{"formula": "CF3COOH/α-Al2O3(0001) adsorption system, bare surface", "case": "adsorbed without dissociation, 0.73/nm²", "xc": "r2SCAN+rVV10", "remark": "at best metastable, as a reacted form is lower in r2SCAN+rVV10; a bond of the surface opens", "shortest F-Al bond length between adsorbate and surface [Å]": 1.90, "shortest O-Al bond length between adsorbate and surface [Å]": 1.77, "shortest C-O bond length between adsorbate and surface [Å]": 1.53, "shortest H-bond donated by the adsorbate (O–H···O, H···acceptor distance) [Å]": 1.61, "largest-magnitude change in C-O bond length on adsorption (signed) [Å]": 0.156, "largest-magnitude change in C-F bond length on adsorption (signed) [Å]": 0.151}
{"formula": "O at the fcc Cu Σ13 (320)[001] symmetric tilt boundary", "case": "Γ = 1/0.69 atoms/nm²", "xc": "PBEsol", "remark": "the same calculation in r2SCAN missed its lab check", "segregation energy from interstitial solution in bulk copper to the energetically most favourable site (negative if bound) [eV]": -1.16}